Crystal  Space group  System  Method  Remark  Result
Sn3SiGe4  P3m1, #156  point defect Sb_{Si}, 1 out of 4  DFT (PBEsol)  doubtful  total magnetic moment per cell 0.134 μ_B; highest spin moment of any atom 0.006 μ_B
Ti2MnOs  Fm-3m, #225  point defect Co_{Mn}, 1 out of 8  DFT (PBE)  doubtful  total magnetic moment per cell 2.865 μ_B
n = 2 Ruddlesden–Popper Sr3Ti2O7  -  point defect Ta_{Ti}, 1 out of 4  DFT (PBEsol)  doubtful  total magnetic moment per cell 0.098 μ_B; highest spin moment of any atom 0.125 μ_B
HfTi3O8  P2  Nb substituting for Ti (site 2 of 3), 1 in 6  DFT (PBEsol)  -  total magnetic moment per cell 0.999 μ_B; highest spin moment of any atom 0.247 μ_B
Ge3Si3N8  R3  neutral Ge vacancy, 28-atom cell  DFT (PBEsol)  -  total magnetic moment per cell 4.001 μ_B
lithium orthogermanate  Cmcm, #63  neutral point defect Vac_{Ge}, supercell of 36 atoms  AM05  -  total magnetic moment per cell 4 μ_B; highest spin moment of any atom 0.913 μ_B
nitratine (sodium nitrate)  R-3c, #167  point defect Cd_{Na}, 1 out of 8  DFT (PBEsol)  doubtful: the moment doesn't fit the electron count, so bands are partly filled on this k-mesh  total magnetic moment per cell 0.777 μ_B; highest spin moment of any atom 0.059 μ_B
Cd2AsBr  R3m, #160  point defect Cu_{Cd} (3-fold site), 1 out of 14  PBE+D4  doubtful  total magnetic moment per cell 0.000 μ_B; highest spin moment of any atom 0.000 μ_B
chromium trioxide  Ama2, #40  neutral point defect Vac_{O} (site 3 of 3), supercell of 32 atoms  DFT-LDA  -  total magnetic moment per cell 2 μ_B; highest spin moment of any atom 0.785 μ_B
MgZn2S3  R3m  In substituting for Zn (site 3 of 4), 1 in 16  r2SCAN meta-GGA  doubtful: the moment doesn't fit the electron count, so bands are partly filled on this k-mesh  total magnetic moment per cell 0.778 μ_B; highest spin moment of any atom 0.161 μ_B
ZrTi3O8  Cmmm, #65  neutral point defect Vac_{Zr}, supercell of 48 atoms  HSE06 hybrid DFT  doubtful  total magnetic moment per cell 4 μ_B
WMo3Se8  Pmm2, #25  neutral point defect W_{Se} (site 4 of 4), supercell of 24 atoms  rev-vdW-DF2  doubtful: the moment doesn't fit the electron count, so bands are partly filled on this k-mesh  total magnetic moment per cell 1.849 μ_B; highest spin moment of any atom 0.943 μ_B
1T-hafnium disulfide  -  neutral point defect H_{i}, (0001)-oriented, in-plane biaxial strain of +3%, supercell size 27 atoms  vdW-DF-C09  doubtful: the moment doesn't fit the electron count, so bands are partly filled on this k-mesh  total magnetic moment per cell 0.858 μ_B; highest spin moment of any atom 0.080 μ_B
alpha-CsCl  Pm-3m  Se substituting for Cl, 1 in 16  DFT (PBEsol)  -  total magnetic moment per cell 1 μ_B; highest spin moment of any atom 0.343 μ_B
barium calcium tungstate  I4/m, #87  neutral point defect Vac_{O} (6-fold site), supercell of 30 atoms  DFT (PBEsol)  doubtful  total magnetic moment per cell 0.308 μ_B; highest spin moment of any atom 0.028 μ_B
SiGe5N8  Cc  neutral N vacancy (site 5 of 8), 28-atom cell  DFT (PBEsol)  doubtful  total magnetic moment per cell 0.499 μ_B; highest spin moment of any atom 0.046 μ_B
Sn2ZnO3  P21/m  Ga substituting for Zn, 1 in 4  DFT-LDA  -  total magnetic moment per cell 1 μ_B; highest spin moment of any atom 0.440 μ_B
Cd3HgTe4  R3m, #160  point defect As_{Te} (site 1 of 4), 1 out of 16  PBE+D3(BJ)  doubtful  total magnetic moment per cell 0.001 μ_B; highest spin moment of any atom 0.000 μ_B
HfSn2GeO8  Imm2, #44  point defect Bi_{Sn} (site 2 of 2), 16.7% Bi-doped  r2SCAN meta-GGA  doubtful  total magnetic moment per cell 0.333 μ_B; highest spin moment of any atom 0.059 μ_B
HfSnS4  P3m1  P substituting for S (site 1 of 4), 1 in 16  DFT-LDA  doubtful  total magnetic moment per cell 0.140 μ_B; highest spin moment of any atom 0.017 μ_B
tantalum pentoxide  Cmmm, #65  point defect N_{O} (site 3 of 3), 20% N-doped  DFT-LDA  doubtful  total magnetic moment per cell 0.143 μ_B; highest spin moment of any atom 0.038 μ_B
cadmium telluride  -  neutral point defect Vac_{Cd}, supercell of 32 atoms  HSE06+D3(BJ)  -  total magnetic moment per cell 2 μ_B; highest spin moment of any atom 0.166 μ_B
Mg3ZnO4  R-3m, #166  point defect H_{O} (next to 3 Mg and 3 Zn), 1 out of 16  HSEsol  doubtful  total magnetic moment per cell 0.500 μ_B; highest spin moment of any atom 0.041 μ_B
Ba3CdF8  Pm, #6  neutral point defect Vac_{Ba} (site 1 of 3), supercell of 24 atoms  DFT (PBEsol)  -  total magnetic moment per cell 2 μ_B; highest spin moment of any atom 0.397 μ_B
Rb3Cr2Cl9  P63/mmc, #194  point defect Br_{Cl} (4-fold site), 1 out of 18  LAK  -  total magnetic moment per cell 12 μ_B; highest spin moment of any atom 2.922 μ_B
PbCdI4  P3m1, #156  point defect Au_{Cd}, 1 out of 4  DFT-LDA  doubtful  total magnetic moment per cell 0.205 μ_B; highest spin moment of any atom 0.048 μ_B
CdCl2  C2/m  In substituting for Cd, 1 in 12  PBE+D3(BJ)  -  total magnetic moment per cell 1 μ_B; highest spin moment of any atom 0.387 μ_B
Mg2Zn3S5  Cm, #8  neutral point defect Vac_{Zn} (site 2 of 3), supercell of 30 atoms  DFT (PBEsol)  doubtful: the moment doesn't fit the electron count, so bands are partly filled on this k-mesh  total magnetic moment per cell 0.982 μ_B; highest spin moment of any atom 0.135 μ_B
AlIn3P4  P-43m, #215  neutral point defect P_{i}, supercell of 32 atoms  DFT (PBEsol)  -  total magnetic moment per cell 0.981 μ_B; highest spin moment of any atom 0.175 μ_B
YSc2In3N6  P3m1, #156  point defect C_{N} (site 1 of 6), 1 out of 18  DFT (PBEsol)  doubtful  total magnetic moment per cell 0.343 μ_B; highest spin moment of any atom 0.053 μ_B
W2S3Se  P3m1, #156  vanadium incorporated on the W sublattice (site 2 of 4), 25% V-doped  DFT-LDA  doubtful: the moment doesn't fit the electron count, so bands are partly filled on this k-mesh  total magnetic moment per cell 0.531 μ_B; highest spin moment of any atom 0.449 μ_B
WSSe  P3m1, #156  point defect Cl_{S} (site 2 of 4), 1 out of 12  r2SCAN+D3(BJ)  doubtful  total magnetic moment per cell 0.998 μ_B